DFT results

Formula & Symmetry & Functional & Magnetic moment [μB/atom] \\
\hline
monoclinic Cu$_{2}$SiS$_{3}$ & - & DFT (PBE) & 0.00 \\
RhTaSb & F$\bar{4}$3m & DFT (r2SCAN) & 0.27 \\
TaZnO$_{3}$F & Amm2 & DFT (r2SCAN) & 0.00 \\
TaInSr$_{2}$O$_{6}$ & C2 & DFT (r2SCAN) & 0.00 \\
LuBC & Cmcm & DFT (r2SCAN) & 0.00 \\
MgH$_{2}$ & Pnma & DFT (PBE) & 0.00 \\
BeMgLaH$_{7}$ & Cm & r2SCANh & 0.00 \\
HfIn$_{2}$Cl$_{6}$ & Fm$\bar{3}$m & r2SCAN+rVV10 & 0.00 \\